DFT results

When an O atom (bonded to 1 In and 2 Ga; 3.00 Å from the defect) at an O vacancy holding one H (charge +1; as H on metal; the missing O was bonded to 2 Ga and 1 Zn; nearest metals Ga at 1.9 Å, Zn at 2.4 Å, Ga at 2.9 Å, Ga at 3.0 Å and In at 3.5 Å) in amorphous InGaZnO4 is calculated with HSE06 on r²SCAN geometries (remark: such values missed their lab check; a learned potential made the glass), the ¹⁷O C_Q is 3.66 MHz.